DFT results

ScNiCu [I4mm], Pd substituting for Cu, 1 in 9 | hybrid DFT (HSE06) | mean density of states in a window of roughly ±0.4 eV centred on E_F: 0.492 states/eV per atom
Hf3S5Te [P3m1], I substituting for S (site 3 of 5), 1 in 20 | r2SCAN+D3(BJ) | mean density of states in a window of roughly ±0.4 eV centred on E_F: 0.255 states/eV per atom
BNi [#63], P atom occupying a B lattice site (P_B), 1 of 12 replaced | DFT (PBEsol) | mean density of states in a window of roughly ±0.4 eV centred on E_F: 0.372 states/eV per atom
CdIr7V8 [#107], middle impurity pair | TM | mean density of states in a window of roughly ±0.4 eV centred on E_F: 0.944 states/eV per atom
La2Pd3Si3 [#59], Pt atom occupying a Pd lattice site (Pt_Pd) (site 1 of 3), 1 of 12 replaced | BEEF-vdW | mean density of states in a window of roughly ±0.4 eV centred on E_F: 0.602 states/eV per atom
Al2Ni3Pt4 [#12] | hybrid DFT (HSE06) | mean density of states in a window of roughly ±0.4 eV centred on E_F: 0.566 states/eV per atom
Ge3Bi2Te6 [Cm], I substituting for Te (site 4 of 6), 1 in 18 | r2SCAN+rVV10 | mean density of states in a window of roughly ±0.4 eV centred on E_F: 0.317 states/eV per atom
WMoIrRh [Pmmm], Au substituting for Rh, 1 in 8 | DFT (r2SCAN) | mean density of states in a window of roughly ±0.4 eV centred on E_F: 0.520 states/eV per atom
Al5Fe [#140], In atom occupying an Al lattice site (In_Al) (2-fold site), 1 of 40 replaced | DFT (LDA) | mean density of states in a window of roughly ±0.4 eV centred on E_F: 0.605 states/eV per atom
CGe2Si13 [#8], P atom occupying a Si lattice site (P_Si) (site 13 of 13), 1 of 39 replaced | DFT (PBEsol) | mean density of states in a window of roughly ±0.4 eV centred on E_F: 0.087 states/eV per atom
B6CaCr2 [#71], neutral vacant Cr site (Va_Cr), 27-atom supercell | DFT (r2SCAN) | mean density of states in a window of roughly ±0.4 eV centred on E_F: 0.330 states/eV per atom
InIrRhZr [#119] | BEEF-vdW | mean density of states in a window of roughly ±0.4 eV centred on E_F: 0.336 states/eV per atom
AgCu [#166], Zn atom occupying a Cu lattice site (Zn_Cu), 1 of 16 replaced | DFT (PBEsol) | mean density of states in a window of roughly ±0.4 eV centred on E_F: 0.303 states/eV per atom
C15 Cr2Ti | SCAN | mean density of states in a window of roughly ±0.4 eV centred on E_F: 0.608 states/eV per atom
B2 InPd, Si atom occupying a Pd lattice site (Si_Pd), 1 of 16 replaced | DFT (PBEsol) | mean density of states in a window of roughly ±0.4 eV centred on E_F: 0.343 states/eV per atom
W2As3 [C2/m], Li substituting for W (6-fold site), 1 in 12 | hybrid DFT (HSE06) | mean density of states in a window of roughly ±0.4 eV centred on E_F: 0.260 states/eV per atom